Calculated properties

GdMnON in No. 129 was studied in r²SCAN, where its calculated band-gap energy equals 0.00 eV. Y2Fe2O7 in Fd-3m was studied in HSE06, where its calculated band-gap energy equals 0.00 eV. La$_4$Ge$_2$C in No. 64 was studied in HSE06, where its calculated band-gap energy equals 0.00 eV. RbKV$_2$Cl$_8$ in No. 148 was studied in HSE06, where its calculated band-gap energy equals 3.58 eV. Within HSE06, K$_2$Ge(OH)$_6$ in No. 148 is found to have a calculated band-gap energy of 6.27 eV. Within r²SCAN, Ta$_3$Ni$_4$Si$_4$ in No. 71 is found to have a calculated band-gap energy of 0.00 eV. AgCrTeO6 in Cc was studied in HSE06, where its calculated band-gap energy equals 1.83 eV. Measurements on IrAs2 (P21/c) find an optical gap of 1.0 eV (300 K, direct, approximate). Within HSE06, iridarsenite (IrAs2) in P21/c is found to have a calculated band-gap energy of 1.31 eV.